Simulation summary

[ωB97M-V//ωB97X-D3(BJ)] gas-phase ligand exchange Rh(Me-amd)(CO)2 + Zn(C2H5)2 → Rh(C2H5)(CO)2 + Zn(Me-amd)(C2H5), Me-amd: N,N'-dimethylacetamidinate (remark: not checked against measurements): 298 K reaction enthalpy = 18.1 kJ mol⁻¹, ΔrG(100 °C, 1 bar) = 17.8 kJ mol⁻¹, ΔrG(200 °C, 1 bar) = 17.4 kJ mol⁻¹, ΔrG(300 °C, 1 bar) = 17.0 kJ mol⁻¹, ΔrG(400 °C, 1 bar) = 16.5 kJ mol⁻¹
[PBE0-D3(BJ)//ωB97X-D3(BJ)] vapor-phase conversion of RhH(PF3)3 into RhH2(OH)(PF3)3 via H2O oxidative addition (remark: the same calculation in ωB97M-V missed its lab check on transition metals' reaction enthalpies; a species has a lower, rearranged form): 298 K reaction enthalpy = 54.2 kJ mol⁻¹
[PW6B95-D3(BJ)//ωB97X-D3(BJ)] vapor-phase addition of N2H4 to the tungsten complex W((CH3)3CN)2(N(CH3)2)2 to form W((CH3)3CNH)((CH3)3CN)(N(CH3)2)2(NH2NH) (remark: not checked against measurements): 298 K reaction enthalpy = -9.3 kJ mol⁻¹
[PBE0-D3(BJ)//ωB97X-D3(BJ)] gas-phase reaction of ZrCl4 with CH3C(O)OH to form Zr(CH3C(O)O)Cl3 by proton transfer and HCl elimination (remark: the same calculation in ωB97M-V missed its lab check on transition metals' reaction enthalpies): 298 K reaction enthalpy = -7.0 kJ mol⁻¹
[PW6B95-D3(BJ)//ωB97X-D3(BJ)] gas-phase ligand exchange MoHCp(CO)3 + AlCl3 → MoCpCl(CO)3 + AlHCl2 (remark: not checked against measurements): 298 K reaction enthalpy = 104.7 kJ mol⁻¹
[CCSD(T)//ωB97X-D3(BJ)] Hf(CH3O)3(OH) + H2O → Hf(CH3O)2(OH)2 + CH3OH (gas-phase protonolysis) (remark: the same calculation in ωB97M-V missed its lab check on transition metals' reaction enthalpies): 298 K reaction enthalpy = 10.7 kJ mol⁻¹
[PBE0-D3(BJ)//ωB97X-D3(BJ)] homogeneous gas reaction in which Co(CH2CHCH2)(CO)3 and Al(CH3)3 swap ligands to yield Co(CH3)(CO)3 and Al(CH2CHCH2)(CH3)2 (remark: not checked against measurements): 298 K reaction enthalpy = 102.2 kJ mol⁻¹
[ωB97M-V//ωB97X-D3(BJ)] vapor-phase conversion of Ir(CH2CHCH2)(CO)2 into IrH(CH2CHCH2)(CH3O)(CO)2 via CH3OH oxidative addition (remark: this method missed its lab check on transition metals' reaction enthalpies): 298 K reaction enthalpy = 15.2 kJ mol⁻¹, ΔrG(100 °C, 1 bar) = 81.6 kJ mol⁻¹, ΔrG(200 °C, 1 bar) = 99.5 kJ mol⁻¹, ΔrG(300 °C, 1 bar) = 117.2 kJ mol⁻¹, ΔrG(400 °C, 1 bar) = 134.8 kJ mol⁻¹
[PBE0-D3(BJ)//ωB97X-D3(BJ)] homogeneous gas-phase conversion of InCl3 to In(N(CH3)2)Cl2 by ligand exchange with Al(N(CH3)2)3 releasing Al(N(CH3)2)2Cl (remark: not checked against measurements): 298 K reaction enthalpy = 4.5 kJ mol⁻¹
[r2SCAN-D4//ωB97X-D3(BJ)] vapor-phase conversion of PtCl2(CO)2 into PtH(SiCl3)Cl2(CO)2 via SiHCl3 oxidative addition (remark: the same calculation in ωB97M-V missed its lab check on transition metals' reaction enthalpies): 298 K reaction enthalpy = 35.9 kJ mol⁻¹